formula  symmetry  method  E_compound − E_competing phases [meV per atom]
LiMnAs  Fddd  r2SCAN  23
vanadium antimonate (VSbO4)  P21/m  r²SCAN+rVV10  48
Ni2Mn5O12  P-1  PBE  28
NdCrOS  P4/nmm  r2SCAN  100
normal spinel dimagnesium titanate  -  HSE06  -1
CsMnWCl7  P42/mmc  r²SCAN+rVV10  38
Sr2Pb(PO4)2  R3m  r²SCAN+rVV10  1
Au3In2Bi  R-3m  r2SCAN  4